DFT results

| Formula | Space group | System | Theory | Remark | Result |
|---|---|---|---|---|---|
| InNi5Te | P4/mmm, #123 | neutral v_Ni (12-fold site), 28-atom cell | r2SCAN+rVV10 | - | density of states within about 0.4 eV of the Fermi level 0.563 states/eV per atom |
| Mo2SnSe6 | Cm | - | rVV10 | - | density of states within about 0.4 eV of the Fermi level 0.399 states/eV per atom |
| HfSi2 | C2/c, #15 | - | optPBE-vdW | - | density of states within about 0.4 eV of the Fermi level 0.267 states/eV per atom |
| PtNi3La2Si4 | P-4m2, #115 | - | HISS | - | density of states within about 0.4 eV of the Fermi level 0.388 states/eV per atom |
| SnZnCs2TeSe3 | Cm, #8 | - | DFT (r2SCAN) | - | bulk modulus 20 GPa |
| CdSn4Te5 | I4/m | (100) surface, 4.9 Å film | MS1 | - | calculated band gap 0.0 eV |
| In9Ag3Ni2Pd | P3m1, #156 | Mg_Ag (site 3 of 3), 1 in 9 | DFT (PBEsol) | - | density of states within about 0.4 eV of the Fermi level 0.320 states/eV per atom |
| ZnHg5S6 | P3m1, #156 | neutral Hg_i, 36-atom cell | hybrid DFT (HSE06) | - | calculated widest gap near the Fermi level 0.610 eV; calculated gap between filled and empty levels 0.610 eV |
| W2Nb | P-3m1, #164 | (0001) surface plane, 11.0 Å film | DFT (LDA) | doubtful: it includes the strain energy of another functional's geometry | surface energy 3.4 J/m2 |
| CsBrF2 | P63/mmc, #194 | - | DFT (r2SCAN) | doubtful | hole mass (harmonic mean over directions) 3.538 m_e |
| Sn6Au3Pd | P3m1, #156 | (11-20) surface plane, 4.5 Å film | hybrid DFT (HSE06) | - | work function 4.5 eV |
| Zn6Ir2Mg | R-3m, #166 | (11-20) surface plane, 14.6 Å film | DFT (r2SCAN) | - | density of states within about 0.2 eV of the Fermi level 0.308 states/eV per atom |
| MnFe6Co7 | P2/m | - | DFT (r2SCAN) | - | density of states within about 0.4 eV of the Fermi level 0.543 states/eV per atom; spin polarisation near the Fermi level -45.15 %; largest spin moment on one atom 3.219 μB |
| Rh2Au3Zn4 | P-3m1 | - | r2SCAN+D3(BJ)+SOC | - | density of states within about 0.2 eV of the Fermi level 0.250 states/eV per atom |
| Sn3GeSi2 | Cm | As substituting for Sn (site 2 of 6), 1 in 18 | DFT (LDA) | doubtful: it includes the strain energy of another functional's geometry | substitution energy 0.4 eV |
| AgPdSr2 | P4/mmm, #123 | La_Sr, 1 in 16 | DFT (r2SCAN) | - | lattice constant a 3.794 Å; lattice constant c 7.607 Å; mean distance from the doped site to its 14 nearest neighbours 3.437 Å; change in volume per atom -0.046 % |
| SrCu2O3 | Cmmm | F substituting for O (3-fold site), 1 in 18 | DFT (PBEsol) | - | density of states within about 0.4 eV of the Fermi level 0.315 states/eV per atom |
| InGaSe2 | P3m1 | sheet, 1 layer | DFT (LDA) | doubtful | electron affinity 4.6 eV |
| V2FeAg2KO8 | P-3, #147 | neutral K_Ag, 42-atom cell, from the pure elements | DFT (PBEsol) | not the ground state | defect formation energy -2.6 eV |
| Sc3AsTe3 | P21/m, #11 | (010) surface plane, 3.9 Å film | hybrid DFT (HSE06) | doubtful: this k-mesh is coarse for a metal | ionization energy 5.7 eV |
| VCr3Al5 | Imm2 | - | DFT (r2SCAN) | doubtful | volume 15 Å³/atom |
| TiRuRhZn | P4mm | - | hybrid DFT (HSE06) | doubtful: it includes the strain energy of another functional's geometry | energy of formation -0.8 eV/atom |
| Pb5SnSSe5 | P1 | Bi substituting for Pb (site 4 of 5), 1 in 15 | DFT (r2SCAN) | - | lattice constant a 4.322 Å; lattice constant b 8.677 Å; lattice constant c 9.675 Å; mean distance from the doped site to its 6 nearest neighbours 3.008 Å; change in volume per atom -0.755 % |
| CdK2CsF5 | Immm, #71 | (010) surface plane, 9.6 Å film | DFT (LDA) | doubtful: it includes the strain energy of another functional's geometry | surface energy 0.5 J/m2 |